* orthorhombic IrSi, P in an interstitial position (P_i): r²SCAN change of the cell's net moment with one P atom added 0.00 μB
* Nb4N5 [I4/m, #87], P in an interstitial position (P_i): r²SCAN change of the cell's net moment with one P atom added 0.00 μB
* Nb3HfC4 [Pm-3m, #221], P in an interstitial position (P_i): r²SCAN change of the cell's net moment with one P atom added 0.00 μB
* TaSc5N6 [C2/m, #12], P in an interstitial position (P_i): r²SCAN change of the cell's net moment with one P atom added 0.00 μB
* Ni5Ge2 [P63cm, #185], P in an interstitial position (P_i): r²SCAN change of the cell's net moment with one P atom added 0.00 μB
* Nb3AlC [Cmcm], interstitial P: r²SCAN change of the cell's net moment with one P atom added 0.00 μB
* V3Ta2C4 [C2/m, #12], P in an interstitial position (P_i): r²SCAN change of the cell's net moment with one P atom added 0.00 μB
* V3B2 [P4/mbm, #127], P in an interstitial position (P_i): r²SCAN change of the cell's net moment with one P atom added 0.00 μB
* VTi5C6 [C2/m, #12], P in an interstitial position (P_i): r²SCAN change of the cell's net moment with one P atom added 0.00 μB